Calculated properties

PBEsol on HSE06 geometries predicts that the Hf-Hf pair (Hf_Al–Hf_Al) in wurtzite AlN (space group P63mc) (charge 0, spin 1, about Cs symmetry) (remark: the ground state is unsure) has a total net spin on aluminum atoms of 0.38 electrons, a total net spin on hafnium atoms of 1.03 electrons and a total net spin on nitrogen atoms of 0.59 electrons.